Calculated properties

With MACE-MPA-0 (machine-learned potential), we obtain for NbCr4Mo2 in R-3m a compression modulus of 263 GPa.

With DFT-r2SCAN, we obtain for B3Al3As2Sb4 in P3m1 a compression modulus of 70 GPa.

Calculations on Sc2Ti2CdSb in I4mm with SevenNet-l3i5 (machine-learned potential) yield a compression modulus of 80 GPa.

Calculations on MnCo4Fe4 in I4/mmm with DFT-PBEsol (remark: doubtful) yield a compression modulus of 173 GPa.

With MACE-MPA-0 (machine-learned potential), we obtain for MnNi6Zn in P-6m2 a compression modulus of 167 GPa.

With SevenNet-0 (machine-learned potential), we obtain for YScNb2Si2 in Ima2 a compression modulus of 109 GPa.

Calculations on Ti3NbRu3Co in P4mm with DFT-PBEsol yield a compression modulus of 222 GPa.

Calculations on LiSr2AgO4 in P4/mmm with DFT-PBEsol yield a compression modulus of 95 GPa.

Calculations on Ti6Ge2Pt in P-62m with DFT-HSE06 yield a compression modulus of 152 GPa.

Calculations on CdZn6Te7 in R3m with MACE-MPA-0 (machine-learned potential) yield a compression modulus of 44 GPa.

Calculations on Pd8Al in I4/mmm with MACE-MPA-0 (machine-learned potential) yield a compression modulus of 152 GPa.

Calculations on MgZr4Co5 in P4/mmm with EAM (force field) yield a compression modulus of 116 GPa.

Calculations on Ta2W7 in P-3m1 with PET-OMat-S (machine-learned potential) yield a compression modulus of 271 GPa.

With DFT-PBEsol, we obtain for Zr2CdAl in P4/mmm (cell parameters taken from Zr2ZnAl) a compression modulus of 141 GPa.

Calculations on AgCu4Sn in F-43m with SevenNet-l3i5 (machine-learned potential) yield a compression modulus of 115 GPa.

Calculations on ScPd6Ge2 in P-62m (cell parameters taken from ScPd6Sn2) with DFT-r2SCAN yield a compression modulus of 94 GPa.

With SevenNet-0+D3(BJ) (machine-learned potential), we obtain for LaFI2 in R3m a compression modulus of 20 GPa.

Calculations on BaPbHgO2Cl2 in Cm with DFT-PBEsol yield a compression modulus of 38 GPa.

With DFT-r2SCAN, we obtain for α-Ta a compression modulus of 201 GPa. In the lab, Ta (Im-3m) shows a bulk modulus of 194.2 GPa (298 K, isothermal, ultrasonic).

With DFT-PBEsol, we obtain for ordered Cd2SnS1.5Se1.5 in Cm a compression modulus of 67 GPa.

With PET-OMat-S (machine-learned potential), we obtain for NbRuCoGa in F-43m a compression modulus of 199 GPa.

Calculations on CrPt4AuP in P4/mmm with DFT-r2SCAN yield a compression modulus of 209 GPa.

With DFT-PBEsol, we obtain for Mg3AsCl3 in Pm a compression modulus of 17 GPa.

Calculations on Pd7Cd in Fm-3m with GFN1-xTB (tight binding) yield a compression modulus of 124 GPa.